Calculated properties

the reaction Ir(CH3C(O)CC(CH3)O)(acac)2* → Ir(acac)2* + CH3C(O)CC(CH3)O* on Ir(111) (acac: acetylacetonate) was studied in rev-vdW-DF2, where its Ir–O distance in the transition state, breaking bond equals 3.27 Å, its imaginary frequency of the transition state (magnitude, rigid slab) equals 91 cm⁻¹, its net Bader charge on the adsorbate in the activated complex equals -1.03 e and its zero-point energy contribution to the forward activation barrier equals -0.04 eV.